At the HSE12s level, CuAgIn4Sb2Se4 (C222) (remark: doubtful: it includes the strain energy of another functional's geometry) shows a mixing energy relative to CuIn2SbSe2 and AgIn2SbSe2 in the I-4m2 structure of 0.275 meV per atom.
According to r2SCAN, a Zr atom occupying a Ca lattice site (Zr_Ca) in CaPt2In (P6_3/mmc) (1 in 8) has a cell length a of 4.548 angstrom, a c lattice constant of 8.998 angstrom, an average distance from the dopant site to its 8 nearest neighbors of 2.894 angstrom and a lattice volume change on a per-atom basis of -0.803 %.
At the PET-OMAD-S (machine-learned potential) level, the neutral As vacancy (V_As) in Pt5GaAs (P4/mmm) (28-atom cell, from the pure elements) shows a formation enthalpy of 2.48 eV.
According to r2SCAN, Cl substituting for B in YPt6B2 (P-31m) (1 in 6) has a near-Fermi-level density of states (DOS, window half-width ≈ 0.4 eV) of 0.311 states/eV per atom.
According to PET-OMat-S (machine-learned potential), a neutral Hf-on-Fe antisite in Hf2V3Fe (R-3m) (24-atom cell, from the pure elements) has a formation enthalpy of 2.05 eV.
According to optPBE-vdW, the (010) Sc2Ge2Te5 surface (Cm) (11.7 Å film) (remark: doubtful: it includes the strain energy of another functional's geometry) has a surface energy γ of 0.29 J m⁻².
According to r2SCAN, a Zn atom occupying a Si lattice site (Zn_Si) (site 1 of 3) in Co3Ni2Si10 (I4/mmm) (5% Zn) has a near-Fermi-level density of states (DOS, window half-width ≈ 0.4 eV) of 0.260 states/eV per atom.
According to r2SCAN+SOC, a N atom occupying a Te lattice site (N_Te) in rock salt SnTe (Fm-3m) (1 in 16) (remark: doubtful: it includes the strain energy of another functional's geometry) has an energy of substitution of 2.12 eV.